DFT results

At the r2SCAN shifted to the HSE06 gap level, MgSi16O32 in P2/m shows a refractive index at long wavelengths of 1.51, an electronic permittivity of 2.28, a refractive index at 589 nm of 1.56, a birefringence at long wavelengths of 0.012, a birefringence at 589 nm of 0.019 and a Abbe number of 11. According to r2SCAN meta-GGA, Pd12Fe3W in P4/mmm has a nearest neighbours (Fe–Pd) of 2.65 Å, a nearest neighbours (Pd–Pd) of 2.72 Å and a nearest neighbours (W–Pd) of 2.72 Å. According to r2SCAN meta-GGA, RhMg2GeSi in C2/m has a field gradient Vzz (Si) of 2.53 ×10²¹ V/m² and a field gradient's asymmetry (Si) of 0.48. According to r2SCAN+rVV10, Cs2AuVS4 in Fddd has a distance to the next valence band of 0.11 eV. At the r2SCAN meta-GGA level, Zn6MoTi in P4/mmm shows a calculated band gap of 0.0 eV. At the r2SCAN meta-GGA level, Au4Cu2Ba3 in C2/m shows a width of hyperbolic range of 0.00 eV and a mean interband ε2 from 800 to 2500 nm of 17. According to r2SCAN meta-GGA, NiCo in C2/m has a site moments (Co) of 1.99 μB and a site moments (Ni) of 0.81 μB. Measurements on NiCo (Fm-3m) find an ordered moment of 1.8 μB (for Co, neutron diffraction) and an ordered moment of 0.6 μB (for Ni, neutron diffraction). According to r2SCAN meta-GGA, Ga2PdIrSr in P4/nmm has a calculated band gap with spin-orbit coupling of 0.00 eV. At the r2SCAN meta-GGA level, CsCl-type MgEr shows a unscreened plasma energy of free electrons of 4.41 eV, a lowest plasmon of 11.97 eV, a plasmonic quality −ε1/ε2 at 633 nm of 0.20, a sunlight absorbed by an opaque piece of 43 %, a daylight through a 10 nm film of 29 % and a mean interband ε2 from 800 to 2500 nm of 19. At the r2SCAN meta-GGA level, Y8Si11 in Imm2 shows a shear modulus of 67.1 GPa, a Young's modulus of 162 GPa, a Poisson ratio of 0.20, a density of 4.35 g/cm³, a hydrostatic bulk modulus of 90.8 GPa and a universal anisotropy index of 0.24. According to r2SCAN+rVV10, YSnBi in Cmcm has an electrons per atom (filled shells, Bi 6s) of 1.8, a band centre from the Fermi level (filled shells, Bi 6s) of -11.08 eV, an electrons per atom (filled shells, Bi 6p) of 3.3 and a band centre from the Fermi level (filled shells, Bi 6p) of -2.95 eV. At the HSE06 hybrid DFT level, C6H12O4·H2O in C2 shows a calculated least direct gap of 7.77 eV and a calculated band gap with spin-orbit coupling of 7.42 eV.